First-principles data

r2SCAN meta-GGA predicts that P at the [1-210](10-13) STGB in hcp Ru (tilt axis [1-210], boundary plane (10-13)) (energetically preferred site, 0.67 nm² of boundary area per solute atom) has a shortest P–Ru interatomic distance involving the solute of 2.41 angstrom, a net atomic charge of the P solute (Bader) of -0.35 e and a Voronoi volume V_V of solute P of 13.6 Å^3.